{"compound": "AlPdTi", "space_group": "P6_3/mmc", "method": "MACE-MPA-0 (machine-learned potential)", "shear modulus (VRH average) [GPa]": 46.50, "VRH Young's modulus [GPa]": 124.5, "second-order elastic constant C11 [GPa]": 250.2, "second-order elastic constant C12 [GPa]": 116.7, "second-order elastic constant C13 [GPa]": 83.43, "second-order elastic constant C33 [GPa]": 147.1}